Calculated properties

Sr₂RhZn₄Ga₃ (P4̄m2, No. 115) by r²SCAN => calculated VBM–CBM gap 0.00 eV
SrCa2BiN (P4/mmm) by r2SCAN+rVV10 => calculated VBM–CBM gap 0.48 eV
Li₃MnZr₂Se₆ (C2/m, No. 12) by r²SCAN => calculated VBM–CBM gap 0.00 eV
LiGdUF₈ (I4̄, No. 82) by HSE06 => calculated VBM–CBM gap 3.46 eV
La₂O₂Se (I4/mmm, No. 139) by HSE06 => calculated VBM–CBM gap 3.45 eV
Zr2TiO6 (P42/mnm) by HSE06 => calculated VBM–CBM gap 4.20 eV
VCr₁₄Fe (Cmmm, No. 65) by r²SCAN => calculated VBM–CBM gap 0.00 eV
Sr₃In₂F₁₂ (P4/mbm, No. 127) by HSE06 => calculated VBM–CBM gap 7.12 eV
Cs2NbV3F12 (R-3m) by r2SCAN+U => calculated VBM–CBM gap 0.06 eV
Cs₂Np₂ZrSe₆ (C2/m, No. 12) by HSE06 => calculated VBM–CBM gap 1.05 eV
C₃₀H₁₆N₄ (P1̄, No. 2) by HSE06 => calculated VBM–CBM gap 1.05 eV
BiInSnBr₆ (P3̄1c, No. 163) by r2SCAN+rVV10 => calculated VBM–CBM gap 1.68 eV
FeNpTiO₆ (P4₂nm, No. 102) by HSE06 => calculated VBM–CBM gap 1.76 eV
MgGa (P4/mmm) by r²SCAN => calculated VBM–CBM gap 0.00 eV
La₃Al₅O₁₂ garnet by HSE06 => calculated VBM–CBM gap 5.20 eV
LaRh₂Bi₃ (Pmc2₁, No. 26) by HSE06 => calculated VBM–CBM gap 0.00 eV
C11H17NO3 (P1) by r2SCAN+rVV10 => calculated VBM–CBM gap 4.71 eV
C₁₇H₁₇BrO₃ (P1̄, No. 2) by r2SCAN+rVV10 => calculated VBM–CBM gap 3.42 eV
bonattite (CuSO₄·3H₂O) by HSE06 => calculated VBM–CBM gap 4.35 eV
AlNbCl₈ (Cmcm, No. 63) by r2SCAN+rVV10 => calculated VBM–CBM gap 2.37 eV
MgIrCuGa (F4̄3m, No. 216) by r²SCAN => calculated VBM–CBM gap 0.00 eV
FeRuP₄ (P2/m, No. 10) by r²SCAN => calculated VBM–CBM gap 0.48 eV
Ba₄ONF₂ (P2/m, No. 10) by r²SCAN => calculated VBM–CBM gap 0.00 eV
CuNiS₂ (Cmc2₁, No. 36) by HSE06 => calculated VBM–CBM gap 0.42 eV